the reaction CHNH2* → NH2* + CH* on Si-terminated MnP-type RhSi(011) (axes b < a < c) was studied in harmonic transition-state theory on r2SCAN+rVV10//rev-vdW-DF2 (remark: the same calculation in rev-vdW-DF2 missed its lab check on barriers), where its 200 °C forward rate constant, log10(k/s⁻¹) equals 3.6, its 300 °C forward rate constant, log10(k/s⁻¹) equals 5.1, its 400 °C forward rate constant, log10(k/s⁻¹) equals 6.2 and its log10 of the reverse rate coefficient in s⁻¹ per surface site at 300 °C, for unit coverages of the reacting species equals 2.4. the reaction TaH3* → TaH2* + H* on Si-terminated TaSi2(10-12) was studied in harmonic transition-state theory on r2SCAN+rVV10//rev-vdW-DF2 (remark: the same calculation in rev-vdW-DF2 missed its lab check on barriers; the surface itself rearranges), where its 200 °C forward rate constant, log10(k/s⁻¹) equals 9.3, its 300 °C forward rate constant, log10(k/s⁻¹) equals 10.0, its 400 °C forward rate constant, log10(k/s⁻¹) equals 10.5 and its log10 of the reverse rate coefficient in s⁻¹ per surface site at 300 °C, for unit coverages of the reacting species equals 9.1.